First-principles data

At the HSE06 level, Ga incorporated on the Ti sublattice adjacent to a H interstitial defect in rutile TiO2 (charge -1, spin 1/2, about C1 symmetry, nucleus: Ti with 6 O at 1.95 to 2.04 Å, with the most spin) (remark: not checked against measurements) shows a quadrupole coupling eQVzz/h of ⁴⁷Ti of 24.7 MHz and a field-gradient asymmetry η of 0.06.